DFT results

crystal  space group  case  functional  result  experiment
Ga4Bi3As  P-43m  -  r2SCAN+rVV10  K_0 50 GPa  -
Al2SnTe  I-42d  -  HSEsol  calculated electronic band gap 1.58 eV  -
ZrRhCu  Cmcm  (021) surface  r²SCAN  surface energy σ 1.85 J/m^2  -
Ca6MoO8  Fm-3m  -  HSE  calculated electronic band gap 1.81 eV  -
Sc2Zr3Ge4  P2_1/c  -  r²SCAN  G-modulus 62 GPa; Young's modulus 158 GPa  -
α-stannous selenide(0 1 1) surface  -  -  r2SCAN+rVV10  surface energy σ 0.38 J/m^2  -
manganese(II) chromite (MnCr2O4)  Fd-3m  -  r²SCAN  net magnetization 0.29 μB per atom  saturation moment per atom 0.171 μB (spinel)
Al4GeS7  Pmn21  -  r2SCAN, of the electrons alone, at long wavelengths  birefringence 0.086; refractive index (RI) 2.154  -
HgZnSeS  R3m  temperature: 300  HSE  κ_L along the highest-κ_L direction (BTE, HSE06, 300 K) 1.68 W/m-K; average isotopically pure lattice thermal conductivity at room temperature (BTE, HSE06) 1.58 W/m-K; relative contribution of four-phonon processes to the scattering of heat-carrying modes at room temperature, from the Boltzmann transport equation with HSE06 32.0 %; HSE06 BTE mean free path Λ_50 at 50% thermal conductivity accumulation at room temperature 11.0 nm; κ_ph(300 K) along a from HSE06 Boltzmann transport calculations 1.68 W/m-K; κ_ph,b (300 K, HSE06 BTE) 1.68 W/m-K  -
Nb6Mo5Ru  Immm  -  Meep, on r2SCAN  photomask dense-line image contrast 90.7 %; mask-induced best-focus difference between two pitches 13.9 nm  -
InSb3Te6  P2_1/m  -  HSE06, with r2SCAN's spin-orbit correction  calculated photodiode E_g 0.43 eV  -
TaMn3  P3m1  -  r2SCAN+DMFT at 600 K with a fixed double counting  visible light transmittance of a 10 nm metal film (DMFT) 13 %; band gap in the paramagnetic state (DMFT optics) 0.0 eV; optical spectral weight ratio SW_DMFT/SW_band (0.5 eV cutoff) 92 %; absorption coefficient at a wavelength of 5000 nm from dynamical mean-field theory 29.4 per μm; DMFT-calculated reflectivity R at λ = 5000 nm 84 %; α_sol (flat surface, DMFT) 34.6 %  -